{"compound": "cleavage of the Si-N bond in Si(NH2)2(OH)-NHSiH3 (Si3N4 cluster model) by aqueous HF in the presence of HCl", "system": "associative reaction path, 1 M etchant as a preformed complex, 3 added explicit waters", "method": "ωB97M-V/SMD//B3LYP-D4", "remark": "this method missed its lab check", "free energy of the pre-reaction complex with respect to the isolated reactants at 25 °C [kJ mol⁻¹]": -25.0, "Gibbs free energy change at 25 °C from the separated reactants to transition state 1 (Si-F bond-forming step) [kJ mol⁻¹]": -14.0, "Gibbs free energy of the first intermediate (adduct) relative to the separated reactants at 25 °C [kJ mol⁻¹]": -111.2, "ΔG of the second intermediate vs. separated reactants (adduct, 25 °C) [kJ mol⁻¹]": -98.1, "Gibbs free energy change for forming the third intermediate (adduct) from the isolated reactants at 25 °C [kJ mol⁻¹]": -74.7, "ΔG(isolated reactants → TS4 with 2 H transfers) at 25 °C [kJ mol⁻¹]": -66.0}